First-principles data

Calculations on In3Ga2AsBi4 in Imm2 with GGA-PBEsol (remark: metallic, and in good metals electrons carry most of the heat; the lattice part leaves out scattering by electrons, so may be too high) yield a lowest ω_opt(Γ) (< 0 if imaginary) of 19.56 cm⁻¹, a mean phonon thermal conductivity κph at a temperature of 300 K of 2.305 W/(m K) and an average lattice thermal conductivity of the isotopically pure crystal at 300 K of 2.309 W/(m K). Calculations on MgAg2SiSe4 in I-42m, No. 121 (uniaxially strained by +1.5% along [001]) with TM yield an E_strain of 0.470 meV atom⁻¹ and a uniaxial stress (tension positive) of 0.425 GPa. With r2SCAN meta-GGA, we obtain for ordered Hf0.75Ti0.25Ir in Imm2, No. 44 ((100)-plane biaxial strain: -1%) a lattice parameter a of 6.092 Å, a cell length b of 6.956 Å, a c of 6.241 Å, a calculated density of 16.98 g/cc, a mean nearest-neighbour (NN) spacing of 2.708 Å and a shortest Hf–neighbor distance in the first coordination shell of 2.731 Å. With HSE06 hybrid DFT, we obtain for TlGa2AlAs4 in I-42m, No. 121 a volume per atom of 24.6 Å^3/atom. Calculations on NaAgF2 in P63/mmc, No. 194 with r²SCANh yield a computed lowest direct bandgap of 3.317 eV and a median optical transition energy E_med of 11.20 eV. Calculations on Hf2Zr2CN3 in P4mm, No. 99 with PET-OMat-S (machine-learned potential) yield a bulk modulus of 234 GPa. Calculations on NaLuPo2 in R-3m, No. 166 (uniaxially strained by +1.6% along [11-20]) with GGA-PBEsol yield a lowest ω_opt(Γ) (< 0 if imaginary) of 68.59 cm⁻¹. With PET-MAD-S 1.6 (machine-learned potential), we obtain for AuGaS2 in I-42d, No. 122 (remark: without LO-TO splitting) a highest phonon wavenumber at q = 0 (without LO–TO splitting) of 353 cm⁻¹.